First-principles data

Task: estimate the DFT (r2SCAN) result for monoclinic W₃Hf₂Ta₃C₈ in P2/m (with the lattice vectors of Cr₃Hf₂Ta₃C₈).
Answer: density of states within about 0.4 eV of the Fermi level 0.279 states/eV per atom

Task: estimate the DFT (PBEsol) result for Mn5Ga2Ge in I-4m2 (-2% biaxial strain in the (001) plane) (remark: not the ground state).
Answer: density of states within about 0.4 eV of the Fermi level 1.045 states/eV per atom, largest spin moment on one atom 2.413 μB, energy relative to the unstrained cell 3.929 meV/atom and mean in-plane stress, positive in tension -3.063 GPa

Q: What does DFT (r2SCAN) give for Co3RuNi4Si4 in P-1 (+2% biaxial strain in the (100) plane)?
A: The density of states within about 0.4 eV of the Fermi level is 0.792 states/eV per atom, the energy relative to the unstrained cell is 9.599 meV/atom and the mean in-plane stress, positive in tension is 6.969 GPa.

Task: estimate the DFT (r2SCAN) result for triclinic Lu₄Sc₂CoO₁₂ in P1.
Answer: density of states within about 0.4 eV of the Fermi level 0.398 states/eV per atom, spin polarisation near the Fermi level -48.60 % and largest spin moment on one atom 1.615 μB